Calculated properties

| Formula | System | Functional | Remark | s-projected atomic spin population (PAW sphere) [electrons] | Spin-up minus spin-down p occupancy of the atom's PAW sphere [electrons] |
|---|---|---|---|---|---|
| amorphous InGaZnO4 | O atom (neighbours Ga at 1.91 Å (which has 5 O), Zn at 1.91 Å (4 O), Ga at 1.92 Å (4 O); 3.11 Å from the defect) at an O vacancy (charge +1; the missing O was bonded to 1 In, 1 Ga and 2 Zn; nearest metals Zn at 1.6 Å, Ga at 1.9 Å, Zn at 2.3 Å, In at 3.0 Å and Ga at 3.2 Å) | LAK on r2SCAN geometries | a learned potential made the glass; the structure isn't a minimum in HSE06; this form is never the stable one in HSE06 | 0.008 | 0.091 |